First-principles data

Crystal; Space group; System; Functional; Result
MgCd7O8; No. 225; -; hybrid DFT (HSE06); net spin moment 0.00 μB per atom
TmAgTe2 (0001); No. 164; -; DFT (r2SCAN); surface energy σ 0.37 J m-2
AgMgGaSe3; No. 8; -; G₀W₀@r2SCAN, with spin-orbit coupling where it matters, at 300 K; hole DOS effective mass (G0W0) 2.18 m0
NiCu2Zn; No. 123; start: r²SCAN; G₀W₀@r2SCAN; "Z(EF) from r2SCAN-based G0W0 0.66; band narrowing at EF from r2SCAN to G0W0 23 %; width of the occupied bands in r²SCAN-based single-shot GW 10.65 eV"
YNbO2(SeO3)2; No. 14; -; hybrid DFT (HSE06); net spin moment 0.00 μB per atom
Ce3Ga; Pm-3m; (210) surface; DFT (r2SCAN); surface energy σ 1.09 J m-2
Y2Tl3; P4/m; -; DFT (r2SCAN); "ρ_calc 9.70 g cm⁻³; atomisation energy per atom 3.30 eV per atom; D(EF) 0.49 per eV per atom"
In7AlP8; No. 216; -; strained cells' levels (r2SCAN, without spin-orbit coupling); electron DP constant 6.4 eV
Fe5(PO4)4; No. 2; -; r2SCAN+U; "modulus of rigidity 41 GPa; Young modulus 103 GPa"
ScGaO3; No. 12; -; DFT (r2SCAN); K0 160 GPa
diamond cubic Si; Fd-3m; -; hybrid DFT (HSE06); net spin moment 0.00 μB per atom
YPS; Pnma; -; DFT (r2SCAN); K0 85 GPa
Pd2In3 (01-11); No. 164; -; r2SCAN+rVV10; surface energy σ 1.14 J m-2
β-Mg2P2O7; C2/m; -; hybrid DFT (HSE06); enthalpy of formation -2.66 eV per atom
SnS2; P42/nmc; -; r2SCAN+rVV10; "modulus of rigidity 15 GPa; Young modulus 38 GPa"
AgTiF6; No. 2; -; r2SCAN+U; "ρ_calc 4.03 g cm⁻³; energy relative to the most stable decomposition products -7 meV atom⁻¹"